Calculations on ordered InP0.8As0.2 [I-4m2] (+0.75% biaxial strain in the (001) plane) with PBE+D4 yield an E_strain of 0.766 meV atom⁻¹ and a direction-averaged in-plane stress σip (positive for tension) of 0.601 GPa. With MEAM (force field), we obtain for rock-salt TiN [Fm-3m] (-1.5% biaxial strain in the (001) plane) an E_strain of 9.887 meV atom⁻¹ and a direction-averaged in-plane stress σip (positive for tension) of -11.49 GPa. With MACE-MPA-0 (machine-learned potential), we obtain for GeSi2N4 [Imma] (-2.4% biaxial strain in the (001) plane, other dimensions held) an E_strain of 24.04 meV atom⁻¹ and a direction-averaged in-plane stress σip (positive for tension) of -18.72 GPa. Calculations on HfPtS4 [P2/m] (-0.75% biaxial strain in the (100) plane) with PET-MAD-S 1.6+D3(BJ) (machine-learned potential) yield an E_strain of 0.946 meV atom⁻¹ and a direction-averaged in-plane stress σip (positive for tension) of -0.997 GPa. Calculations on HfVN2 [P4/mmm] (-3.6% uniaxial strain along [100], other dimensions held) with MACE-MPA-0 (machine-learned potential) (remark: not the ground state) yield an E_strain of 18.70 meV atom⁻¹ and a uniaxial stress (tension positive) of -16.77 GPa. With Tersoff (force field), we obtain for GeSi13 [R3m] (+2% biaxial strain in the (0001) plane, other dimensions held) an E_strain of 11.53 meV atom⁻¹ and a direction-averaged in-plane stress σip (positive for tension) of 4.382 GPa. Calculations on CoPtNi [P3m1] (-0.75% uniaxial strain along [11-20]) with EAM (force field) yield an E_strain of 0.345 meV atom⁻¹ and a uniaxial stress (tension positive) of -1.225 GPa. With DFT (PBE), we obtain for WMo [Cmmm] (+1.5% biaxial strain in the (010) plane, other dimensions held) (remark: doubtful) an E_strain of 12.50 meV atom⁻¹. With PET-OMat-S (machine-learned potential), we obtain for CoCrGe2 [P2_1] (-1% uniaxial strain along [001]) an E_strain of 0.689 meV atom⁻¹ and a uniaxial stress (tension positive) of -1.724 GPa. With DFT (PBEsol), we obtain for a 2D slab of PbSnO2 (+1.5% uniaxial strain along a shortest lattice vector, other dimensions held) an E_strain of 0.696 meV atom⁻¹ and a σ2D (uniaxial, tensile positive) of 0.484 N/m. Calculations on fluorite-type cobalt disilicide [Fm-3m] (+1.6% biaxial strain in the (001) plane, other dimensions held) with GFN1-xTB (tight binding) yield an E_strain of 7.762 meV atom⁻¹ and a direction-averaged in-plane stress σip (positive for tension) of 5.295 GPa. Calculations on defect pyrochlore CsW2O6 (+2% biaxial strain in the (001) plane) with MACE-MPA-0 (machine-learned potential) yield an E_strain of 7.639 meV atom⁻¹ and a direction-averaged in-plane stress σip (positive for tension) of 3.694 GPa. Calculations on ordered Sc0.5Al0.5N [Cm] (+3% uniaxial strain along [001]) with r2SCAN meta-GGA yield an E_strain of 2.217 meV atom⁻¹ and a uniaxial stress (tension positive) of 2.379 GPa. With MACE-MPA-0 (machine-learned potential), we obtain for strontium titanium oxide [Amm2] (+2% biaxial strain in the (010) plane) an E_strain of 9.023 meV atom⁻¹ and a direction-averaged in-plane stress σip (positive for tension) of 5.548 GPa. Calculations on Ruddlesden–Popper KLaTiO4 (+1.6% biaxial strain in the (001) plane, other dimensions held) with r2SCAN meta-GGA yield an E_strain of 4.995 meV atom⁻¹ and a direction-averaged in-plane stress σip (positive for tension) of 3.728 GPa. Calculations on BaMn2Bi2 [I4/mmm] (+1.2% biaxial strain in the (100) plane) with SevenNet-l3i5 (machine-learned potential) yield an E_strain of 1.122 meV atom⁻¹ and a direction-averaged in-plane stress σip (positive for tension) of 0.520 GPa.